Simulation summary

DFT-PBE gives Fe<sub>2</sub>Co<sub>3</sub>Ni<sub>3</sub> (Pmmm, orthorhombic) ((001)-plane biaxial strain: +3%) an a of 3.627 angstrom, a length of lattice vector b of 3.648 angstrom, a c-axis lattice parameter of 6.879 angstrom, a density ρ of 8.477 g cm⁻³, a mean distance to the closest neighbouring atom of 2.494 angstrom and a shortest Ni nearest-neighbour distance of 2.487 angstrom.
DFT-PBEsol predicts that a sheet of Sn2SSe (on the lattice of Ge2SSe) has an electron affinity of 3.23 eV.
PET-OMat-S (machine-learned potential) predicts that WTiCN (R3m, rhombohedral) (remark: without LO-TO splitting) has an ω<sub>max</sub>(Γ) of 702 1/cm.
DFT-PBEsol gives spinel manganese gallate an effective mass of electrons of 0.27 mₑ.